Computed values

We ran r2SCAN+rVV10 on single vanadium adatom on suspended monolayer SnS₂ (1T polytype) without defects (remark: this method missed its lab check; may not be converged; a lower state that displaces an atom of the sheet isn't counted) and found that its binding strength at the deepest site, measured from the isolated atom (positive if bound) is 4.51 eV and its relative energy of the deepest site (zero: V atom in its bulk) is 0.40 eV.
When one Pb atom on free-standing monolayer 1H-MoS2 with O in place of both S atoms of one column is calculated with rev-vdW-DF2 on r2SCAN+rVV10 geometries (remark: the same calculation in r2SCAN+rVV10 missed its lab check), the binding strength at the deepest site, measured from the isolated atom (positive if bound) is 1.36 eV, the saddle-point energy for permeation relative to the free atom is 5.53 eV, the energy at the most stable site relative to an adatom on the pristine sheet is -0.20 eV and the energy of the penetration transition state referenced to the adatom on the pristine sheet is 6.69 eV.